Calculated properties

[HISS + one-dimensional multiphonon theory with HSE06 coupling] β-Ga2O3 in C2/m, As on O's site, on the O site with 3 Ga neighbours at a mean 1.87 Å, net spin 0 μB at charge +1 and 1 μB at charge 0, in a metastable form at charge 0 (remark: one charge is never the lowest (negative U); from an extrapolated curve; other routes probably dominate; such values missed their lab check badly, and real capture can be far faster): direct MPE electron capture cross section at 300 K (initial charge +1) = 1.5e-17 cm²
[r2SCAN + one-dimensional multiphonon theory with HSE06 coupling] c-In₂O₃, bismuth on the indium site (Bi_In), In site in a shell of 6 O, mean radius 2.19 Å, charge states +1 and 0 with net moments of 1 μB and 0 μB respectively (remark: the host also self-traps holes; such values missed their lab check badly, and real capture can be far faster): direct multiphonon hole capture cross-section at 300 K, charge state 0 = 6.3e-18 cm²
[r2SCAN + one-dimensional multiphonon theory with HSE06 coupling] GaInO₄Zn in P2/m, tungsten on the indium site (W_In), ordered cation arrangement, at the In site with 6 O nearest neighbours, mean distance 2.19 Å, net magnetization 0 μB in charge state +3 and 1 μB in charge state +2 (remark: from an extrapolated curve; near or past the s-wave limit, so it only shows fast capture; such values missed their lab check badly, and real capture can be far faster): direct MPE electron capture cross section at 300 K (initial charge +3) = 6.6e-14 cm²
[HISS + one-dimensional multiphonon theory with HSE06 coupling] HfSiO4 in I41/amd, P on Si's site, net spin 0 μB at charge +1 and 1 μB at charge 0 (remark: one charge is never the lowest (negative U); the carrier changes its orbital on the way; from an extrapolated curve; other routes probably dominate; such values missed their lab check badly, and real capture can be far faster): direct MPE electron capture cross section at 300 K (initial charge +1) = 5.3e-21 cm²
[r2SCAN + one-dimensional multiphonon theory with HSE06 coupling] β-N₄Si₃ in P6₃/m, gold on the silicon site (Au_Si), spin state with total moment 1 μB for defect charge -2 and 0 μB for defect charge -3 (remark: from an extrapolated curve; other routes probably dominate; such values missed their lab check badly, and real capture can be far faster): direct multiphonon hole capture cross-section at 300 K, charge state -3 = 9.5e-22 cm²
[DD-r2SCAN + one-dimensional multiphonon theory with HSE06 coupling] monoclinic HfO₂, hafnium self-interstitial (Hfᵢ), spin state with total moment 0 μB for defect charge +2 and 1 μB for defect charge +1 (remark: a lower electronic state was found; from an extrapolated curve; near or past the s-wave limit, so it only shows fast capture; such values missed their lab check badly, and real capture can be far faster): direct MPE electron capture cross section at 300 K (initial charge +2) = 2.9e-16 cm²
[r2SCAN + one-dimensional multiphonon theory with HSE06 coupling] zinc blende GeSi, fluorine–vacancy defect pair (Fᵢ–v_Si), chemically ordered alloy, total spin moment of 1 μ_B in the 0 charge state and 2 μ_B in the -1 charge state (remark: the same atoms are lower as another defect; the spin is unsure; from an extrapolated curve; other routes probably dominate; such values missed their lab check badly, and real capture can be far faster): direct MPE electron capture cross section at 300 K (initial charge 0) = 2.5e-17 cm²
[r2SCAN + one-dimensional multiphonon theory with HSE06 coupling] diamond cubic Si in Fd-3m, B on Si's site next to In on Si's site, net spin 1 μB at charge -1 and 0 μB at charge -2 (remark: the pair isn't bound at some charges; from an extrapolated curve; other routes probably dominate; such values missed their lab check badly, and real capture can be far faster): direct multiphonon hole capture cross-section at 300 K, charge state -2 = 1.2e-20 cm²
[r2SCAN + one-dimensional multiphonon theory with HSE06 coupling] alpha-Al₂O₃, selenium on the oxygen site (Se_O), N↑ − N↓ equivalent to 1 μB at q = +3 and 0 μB at q = +2, higher-lying local minimum at q = +3 (remark: one charge is never the lowest (negative U); the repulsion is overstated; such values missed their lab check badly, and real capture can be far faster): direct multiphonon hole capture cross-section at 300 K, charge state +2 = 5.1e-21 cm²
[r2SCAN + one-dimensional multiphonon theory with HSE06 coupling] wurtzite AlN in P63mc, Ge on N's site, net spin 2 μB at charge +3 and 3 μB at charge +2 (remark: one charge is never the lowest (negative U); a lower electronic state was found; the repulsion is overstated; such values missed their lab check badly, and real capture can be far faster): direct multiphonon hole capture cross-section at 300 K, charge state +2 = 3.7e-22 cm²
[HISS + one-dimensional multiphonon theory with HSE06 coupling] wurtzite GaN in P63mc, In on Ga's site next to a vacancy of N, net spin 0 μB at charge +3 and 1 μB at charge +2 (remark: the repulsion is overstated; depends on where the coupling is taken; such values missed their lab check badly, and real capture can be far faster): direct multiphonon hole capture cross-section at 300 K, charge state +2 = 5.2e-21 cm²
[HISS + one-dimensional multiphonon theory with HSE06 coupling] alpha-quartz SiO2 in P3221, S on O's site next to a vacancy of O, net spin 0 μB at charge 0 and 1 μB at charge -1 (remark: the same atoms are lower as another defect; other routes probably dominate; such values missed their lab check badly, and real capture can be far faster): direct MPE electron capture cross section at 300 K (initial charge 0) = 7.1e-20 cm²
[HSE06 + one-dimensional multiphonon theory] 4H-SiC in P63mc, Ag on Si's site, on the hexagonal site of Si, net spin 1 μB at charge -2 and 0 μB at charge -3, in a metastable form at charge -3 (remark: such values missed their lab check badly, and real capture can be far faster): direct MPE electron capture cross section at 300 K (initial charge -2) = 4.9e-20 cm², direct MPE electron capture cross section at 150 K (initial charge -2) = 3.8e-21 cm², direct MPE electron capture cross section at 450 K (initial charge -2) = 1.8e-19 cm², electron capture coefficient Cn at 300 K by direct multiphonon capture, initial charge state -2 = 9.7e-13 cm³/s, activation energy of the electron capture cross-section near 300 K, charge state -2 = 0.09 eV